Calculated properties

[HSE06 on r2SCAN geometries] amorphous In-Ga-O with In:Ga = 3:1, In atom (bonded to 6 O; to 7 O without the defect; 3.25 Å from the defect) at an O vacancy holding one H (charge -1; as H on metal; the missing O was bonded to 2 In and 1 Ga; nearest metals In at 2.0 Å, In at 2.0 Å, In at 3.4 Å, In at 3.4 Å and In at 3.5 Å) (remark: such values missed their lab check, which had only other elements; a learned potential made the glass; metals trap two of the electrons, and in HSE06 such forms are almost never as stable as charge +1): ¹¹⁵In NQCC (C_Q) = 166 MHz
[ωB97M-V//ωB97X-D3(BJ)] gaseous TiF(OH)3, name: fluorotrihydroxotitanium: weight of Ti-centered 3d orbitals in the relaxed anion's excess-electron orbital = 77 %, weight of O-centered 2p orbitals in the relaxed anion's excess-electron orbital = 6 %, fraction of the relaxed anion's excess-electron orbital outside the occupied free-atom shells = 10 %, rms radius of the anion orbital holding the extra electron after geometry relaxation = 1.1 Å
[r2SCAN+rVV10//rev-vdW-DF2] surface reaction AlH(CH3)2Cl* + Ti(CH3)Cl2* ⟶ Al(CH3)2Cl* + TiH(CH3)Cl2* on the Al-terminated Al3Ti(110) slab (remark: this method puts whole depositions too far uphill; may include the slab's own magnetism; an adsorbate has partly split): energy change of the surface reaction, each species adsorbed on its own = -0.02 eV
[transition-state theory on ωB97M-V//r2SCAN+rVV10] OH-terminated amorphous SiO2 (4.1 OH nm⁻²), reaction O-H* + Ru(tmm)(CO)3 → O-Ru(CO)3(tmm·H)* (Ru(tmm)(CO)3 = tricarbonyl(trimethylenemethane)ruthenium) at a full inhibitor layer of acetic acid (bound by AcOH + OH* → C2H3O2* + H2O; 3.4 per nm²), 1.45 nm² cell, gas at 10 Pa (remark: not checked against measurements; an unconfirmed saddle; one patch of a glass that a learned potential made; the product can fall back, so it assumes a further step that takes 1 s; the slab has a lower form; with estimated vibrations): log₁₀ of the net reaction rate per surface site (s⁻¹) at 150 °C, side reactions ignored = -22.5, log₁₀ of the net reaction rate per surface site (s⁻¹) at 250 °C, side reactions ignored = -20.9, log₁₀ of the net reaction rate per surface site (s⁻¹) at 350 °C, side reactions ignored = -19.9
[r2SCAN+rVV10] P42/nmc tetragonal modification of HfO2, clamped to the polar phase's (001) plane at -1% biaxial strain, in its own lowest orientation (remark: this method missed its lab check): one third of the trace of the static dielectric tensor at fixed strain = 60.6, strain-clamped static relative permittivity normal to the film, fourfold axis perpendicular to the film normal = 89.8, minimum principal static dielectric constant (clamped, constant strain) = 16.7, middle eigenvalue of the static dielectric tensor at fixed strain = 75.2, highest principal component of the static clamped-strain permittivity = 89.8
[DFT-r2SCAN] amorphous Ga-Zn-O with Ga:Zn = 1:5, Zn atom (bonded to 4 O; to 3 O without the defect; 2.52 Å from the defect) at interstitial H (charge -1; as a hydroxyl; nearest metals Zn at 2.3 Å, Zn at 2.4 Å, Ga at 2.5 Å, Zn at 2.5 Å and Zn at 2.6 Å) (remark: such values missed their lab check; a learned potential made the glass; it may ionize in a larger cell; metals trap two of the electrons, and in HSE06 such forms are almost never as stable as charge +1; includes a lasting rearrangement of the glass; the sign means little, as η is near 1): ⁶⁷Zn quadrupolar coupling constant C_Q = -28.3 MHz, η_Q = 0.99
[DD-RSH-CAM] GaAs, point defect Ar(i): nearest-neighbor Ar-Ga distance (charge state 0) = 2.61 Å
[r2SCAN+rVV10] clean (110) surface of NiAl, Cl atom (bonded to Ta, and to Al of the surface; one of 4 alike) of intact adsorbed TaCl5, coverage 1.08 per nm²: internuclear distance of the chlorine-tantalum bond = 2.44 Å, Cl(adsorbate)-Al(surface) bond distance = 2.42 Å, height along the surface normal, measured from the adsorbate-free slab's topmost heavy atom = 2.5 Å
[one-shot HSE06 on r2SCAN+rVV10 orbitals and geometries] a free-standing (111) film of 5 cation layers cut from polar orthorhombic (Pca21) ZrO2, polar axis c, at +3% biaxial strain, bare (remark: not checked against measurements; the k-mesh can miss a band edge): electron affinity E_vac − E_C (bulk E_C, surface with positive bound polarization charge) = 2.01 eV, electron affinity (EA) based on the bulk conduction band edge, on the face with negative polarisation charge = 2.39 eV
[r2SCAN+rVV10] model of the native oxide film on cobalt, wurtzite CoO(0001) with bridging OH at a surface density of 5.7 nm⁻², full inhibitor layer of 3-hexyne (bound by hexyne + H* → C6H11*), 1.40 nm² cell, 2.8 molecules per nm² (remark: this layer may not form): largest pinhole diameter after desorption of the least strongly bound molecule = 4.4 Å, fraction of surface area covered by the molecules' vdW spheres = 0.89, diameter of the largest gap in the layer = 1.8 Å, mean z_top of the molecules above the surface = 4.0 Å
[HSE06-D3//r2SCAN+rVV10] hydroxylated bixbyite Y2O3(111) (3.1 bridging OH per nm²) with adsorbed NO, coverage 0.52 per nm², intact (remark: not checked against measurements): adsorption energy, defined as E(adsorbate/surface) − E(surface) − E(free adsorbate) = -0.47 eV
[r2SCAN+rVV10] lone Co atom on a substrate-free pristine GaS single layer, at its deepest site: perpendicular distance from the mid-plane of the sheet = 0.00 Å, Bader charge of Co = -0.16 e, local magnetic moment on the Co atom from Hirshfeld partitioning = 0.94 μ_B, net magnetic moment (spin) = 1 μ_B, nearest-neighbour Co–Ga distance = 2.39 Å
[r2SCAN-D4//ωB97X-D3(BJ)] dissociative electron capture by gaseous IrCl2Br to give IrClBr + Cl⁻ (remark: not checked against measurements): reaction threshold energy from thermochemistry at 0 K = -0.79 eV
[LC-ωPBE-D3(BJ)/SMD//B3LYP-D4] hydrolysis of the Si–Si bond in the SiGe cluster model SiH(GeH3)(SiH3)-SiH3 in aqueous solution, 3 further explicit waters, in pure water, direct path with no adduct (remark: this method missed its lab check): activation free energy at 25 °C (largest rise from the reactants or any earlier minimum) = 152.6 kJ mol⁻¹, log10 of the Eyring rate constant per bond (s⁻¹) in pure water at 25 °C = -13.9
[RPBE//rev-vdW-DF2] CH3C(CH3)N* on Si-terminated CoSi2(111) (remark: the same calculation in rev-vdW-DF2 missed its lab check): ΔE_form with CH4, NH3 and H2 gases as the energy reference = 2.96 eV
[r2SCAN+rVV10//rev-vdW-DF2] the reaction MoOBr3* → MoBr3* + O* on Si-terminated Mo3Si(110) (remark: the same calculation in rev-vdW-DF2 missed its lab check): E_a from the adsorbed reactant = 0.87 eV